Computed values

gas-phase reaction Cd(NMe2)2 → CdH(NMe2) + MeN=CH2 | PBE0-D3(BJ) | magnitude of the transition state's imaginary frequency 817 cm-1 | C-H distance in the transition state (breaking bond) 1.515 Å | Cd-N distance in the transition state (breaking bond) 2.297 Å | Cd-H distance in the transition state (forming bond) 1.874 Å